amorphous SiO2 with 4.1 OH per nm², reaction Mo(CO)6 → Mo(CO)5* + CO at a full inhibitor layer of (dimethylamino)trimethylsilane (bound by SiMe3(NMe2) + H* → SiC3H9* + C2H7N; 2.8 per nm²), less one molecule per cell,, 1.45 nm² cell, gas at 10 Pa
functional: transition-state theory on r²SCAN+rVV10
remark: not checked against measurements; one patch of a glass that a learned potential made; the slab has a lower form; with estimated vibrations
common logarithm of k$_{des}$ in s⁻¹ for the volatile product at 250 °C: 12.6
log10 of the reactive uptake coefficient at 250 °C: -12.3